Calculated properties

| Compound | Symmetry | System | Functional | sum of Al atomic spin populations [electrons] | sum of N atomic spin populations [electrons] | sum of Os atomic spin populations [electrons] |
|---|---|---|---|---|---|---|
| wurtzite AlN | P63mc | Os on Al's site, charge +2, spin 1/2, about Cs symmetry | HSE06 | 0.06 | 0.28 | 0.66 |